First-principles data

According to DSH, RbAlSbH (space group R3m) has a calculated maximum gap around the Fermi energy of 2.866 eV and a calculated energy gap between occupied and unoccupied states of 2.866 eV.
According to r2SCAN+D3(BJ), a sheet of WMo3ReS10 (space group Cm) (2 layers) has a density of states N(E) averaged over approximately EF ± 0.2 eV of 0.304 states/eV per atom.
According to r2SCAN+SOC, ScRh6P4 (space group P-6) has a density of states N(E) averaged over approximately EF ± 0.4 eV of 0.446 states/eV per atom.
According to PBEsol+DMFT, the (001) surface plane of Fe2Pt2PdNi2 (space group C2/m) (11.7 Å slab) has a largest persistent d-electron local moment in the paramagnet of 3.007 Bohr magnetons and a highest instantaneous on-site magnetic moment of the d electrons of 3.108 Bohr magnetons.
At the HSE06 level, neutral F_i in Fr2KAgF6 (space group Fm-3m) (30-atom simulation cell) (remark: doubtful: the cells may differ in a second way, such as a distortion that only some of them made, so their differences needn't come from the stated change) shows a density of states N(E) averaged over approximately EF ± 0.4 eV of 0.391 states/eV per atom.
At the r2SCAN level, the (010) surface plane of FeRhS4 (space group P21/c) (11.0 Å slab) (remark: doubtful: it includes the strain energy of another functional's geometry) shows a surface formation energy of 0.50 J/m2.
According to r2SCAN, neutral V_Pd in YbPd (space group Pm-3m) (supercell of 32 atoms, under palladium-rich conditions) has a formation enthalpy of 1.55 eV.
According to OFR2, In substituting for Ti in TiCr2 (space group Fd-3m) (1 in 8) has a substitution energy E_sub of 1.17 eV.
At the HISS level, the (11-20) surface plane of CsCrSe2 (space group R-3m) (3.9 Å slab) shows a magnetic moment of 0.75 μ_B/atom.
At the HISS level, the (010) surface plane of Ag2CdGeSe3Te (space group Cm) (4.2 Å slab) shows a calculated band-gap energy of 2.80 eV.
At the PET-OMat-S (machine-learned potential) level, SrCo2GeP (space group I4mm) shows a formation enthalpy of -0.65 eV per atom.
At the PET-OMAD-S (machine-learned potential) level, the (110) surface of Ba2CdAsBi (space group Cmc21) (13.7 Å film) shows a surface formation energy of 0.57 J/m2.
According to vdW-DF3-opt2, a (100)-oriented film of BaPdGe3 (with a thickness of about 9 Å) has a work function φ of 3.94 eV.
According to HSE06, the (11-20) surface plane of Zr6AlO (space group R-3) (8.4 Å slab) (remark: doubtful: it includes the strain energy of another functional's geometry) has a surface formation energy of 2.07 J/m2.
According to PBEsol+DMFT, namansilite (NaMnSi2O6) has a largest persistent d-electron local moment in the paramagnet of 3.909 Bohr magnetons and a highest instantaneous on-site magnetic moment of the d electrons of 3.981 Bohr magnetons.
At the r2SCAN+rVV10 level, neutral V_O (next to 2 Co and 1 Ni) in Co3NiO8 (space group R-3m) (24-atom simulation cell) shows a mean radial displacement of the defect's first coordination shell (positive outward) of 0.052 angstrom.
At the PBEsol level, a neutral C vacancy (next to 1 Al, 3 Nb and 2 Ti) in TiAlNb2C4 (space group P-1) (32-atom cell, from the pure elements) shows a formation enthalpy of 0.31 eV.
According to PBEsol, Au substituting for Ni in TiNiAg (space group I4mm) (1 in 9) has a substitution energy E_sub of 0.04 eV.
According to PET-MAD-S 1.6 (machine-learned potential), the (10-10) surface plane of Y3ZnGa2 (space group P-3m1) (12.9 Å slab) has a surface formation energy of 1.17 J/m2.
According to r2SCAN+rVV10, Zr5RuCo4 (space group P4/mmm) has a density of states N(E) averaged over approximately EF ± 0.2 eV of 0.515 states/eV per atom, a spin polarization P close to the Fermi level of 59.25 % and a largest on-site spin moment of 1.484 Bohr magnetons.
According to MS-PBEl, the (100) surface plane of IrIn (space group C2/m) (12.0 Å slab) has a calculated band-gap energy of 0.00 eV.
At the PBEsol level, the (10-10) surface of GdPdAl (space group P-62m) (6.2 Å film) shows a mean NN distance of 2.684 angstrom, a film thickness measured between the outermost atomic centers of 4.838 angstrom and a minimum interatomic distance of 2.586 angstrom.
At the WC level, AgGa3Al (space group P63mc) (remark: doubtful: it includes the strain energy of another functional's geometry) shows a formation enthalpy of 0.00 eV per atom.
At the PBEsol level, Si_C in dititanium carbide (space group I41/amd) (1 of 8 replaced) shows a density of states N(E) averaged over approximately EF ± 0.4 eV of 0.607 states/eV per atom.